Calculated properties

According to DD-RSH-CAM, a vanadium substitutional on Mo in 2H-molybdenum disulfide in P6₃/mmc, hexagonal (remark: this method missed its lab check on levels) has a ZPL position for electron capture by a center of charge 0 of 1.24 eV, a Franck-Condon shift d_FC for capture of an electron by a center of charge 0 of 0.01 eV, a luminescence band maximum for radiative capture of an electron by the defect with charge 0 of 1.23 eV and a PL band width W(300 K) for electron capture by the 0 state of 0.05 eV. At the r²SCAN with HSE06 band edges level, Ti on Ga's site in GaAl7N8 in Cm (an ordered alloy) (remark: this method missed its lab check on levels) shows a zero-phonon line for hole capture in charge state 0 of 3.85 eV, a Franck–Condon shift for hole capture at charge 0 of 0.81 eV, an average phonon energy for hole capture in charge state 0 of 84 meV, a lower limit of the Huang-Rhys parameter for hole capture at q = 0 of 9.6, a classical barrier ΔE_b for non-radiative hole capture in the 0 charge state of 2.84 eV and an emission FWHM at room temperature for hole capture in charge state 0 of 0.64 eV. At the hybrid DFT (HSE06) level, the point defect Pdᵢ in 4H-silicon carbide (remark: a lower state may be missing; this method missed its lab check on levels) shows a ZPL position for electron capture by a center of charge +1 of 2.22 eV, a Franck-Condon shift d_FC for capture of an electron by a center of charge +1 of 0.45 eV, an average phonon energy for electron capture in charge state +1 of 72 meV, a lower bound on the Huang–Rhys factor S for electron capture in charge state +1 of 6.2, a classical ΔE_b for nonradiative electron capture at charge +1 of 1.76 eV and a luminescence band maximum for radiative capture of an electron by the defect with charge +1 of 1.78 eV. According to hybrid DFT (HSE06), Ru on Sr's site in cubic SrTiO3 in Pm-3m has a zero-phonon line for hole capture in charge state +1 of 1.78 eV, a Franck–Condon shift for hole capture at charge +1 of 0.89 eV, an average phonon energy for hole capture in charge state +1 of 69 meV, a lower limit of the Huang-Rhys parameter for hole capture at q = +1 of 13.0, a classical barrier ΔE_b for non-radiative hole capture in the +1 charge state of 0.22 eV and a vertical emission energy for radiative hole capture by the +1 state of 0.88 eV. At the r²SCAN with HSE06 band edges level, the point defect Taᵢ in zinc-blende GeSi (remark: a lower state may be missing) shows a ZPL position for electron capture by a center of charge +1 of 0.59 eV, a Franck-Condon shift d_FC for capture of an electron by a center of charge +1 of 0.11 eV, an average phonon energy for electron capture in charge state +1 of 26 meV, a lower bound on the Huang–Rhys factor S for electron capture in charge state +1 of 4.5, a classical ΔE_b for nonradiative electron capture at charge +1 of 0.48 eV and a PL band width W(300 K) for electron capture by the +1 state of 0.19 eV. According to r²SCAN with HSE06 band edges + a polaron self-interaction correction, an Er-for-Sn substitution in rutile SnO2 (remark: this method missed its lab check on levels) has a ZPL position for electron capture by a center of charge 0 of 1.99 eV, a Franck-Condon shift d_FC for capture of an electron by a center of charge 0 of 1.06 eV, an average phonon energy for electron capture in charge state 0 of 50 meV, a lower bound on the Huang–Rhys factor S for electron capture in charge state 0 of 21.3, a classical ΔE_b for nonradiative electron capture at charge 0 of 0.21 eV and a PL band width W(300 K) for electron capture by the 0 state of 0.63 eV. At the DD-RSH-CAM level, interstitial Cr in zinc-blende AlP in F-43m (remark: a lower state may be missing; this method missed its lab check on levels) shows a ZPL position for electron capture by a center of charge +2 of 2.11 eV, a Franck-Condon shift d_FC for capture of an electron by a center of charge +2 of 0.23 eV, an average phonon energy for electron capture in charge state +2 of 48 meV, a lower bound on the Huang–Rhys factor S for electron capture in charge state +2 of 4.8, a classical ΔE_b for nonradiative electron capture at charge +2 of 3.78 eV and a luminescence band maximum for radiative capture of an electron by the defect with charge +2 of 1.88 eV. According to DD-RSH-CAM, Ce on Hf's site in HfO2 in Pca21 (remark: not checked against measurements) has a zero-phonon line for hole capture in charge state -1 of 4.32 eV, a Franck–Condon shift for hole capture at charge -1 of 1.14 eV, an average phonon energy for hole capture in charge state -1 of 76 meV, a lower limit of the Huang-Rhys parameter for hole capture at q = -1 of 15.1, a classical barrier ΔE_b for non-radiative hole capture in the -1 charge state of 2.20 eV and a vertical emission energy for radiative hole capture by the -1 state of 3.17 eV.